DFT results

Within hybrid DFT (HSE06), Ca2MgRh2 [Immm] is found to have an average DOS within approximately ±0.2 eV of the Fermi level of 0.288 states/eV per atom.

Within DFT (r2SCAN), As1 Se1 Sn2 [#166] (lattice fixed to that of Sn₂AsTe) is found to have an average DOS within approximately ±0.2 eV of the Fermi level of 0.577 states/eV per atom, an average electron speed at the Fermi level of 6.380 10⁵ m/s, a direction-averaged Drude plasma frequency of 5.419 eV, a basal-plane Drude plasma energy ħω_p of 5.588 eV, an intraband plasma frequency ωp (E ∥ c) of 5.065 eV and a direction-averaged ρλ of 12.37 10⁻¹⁶ Ω m².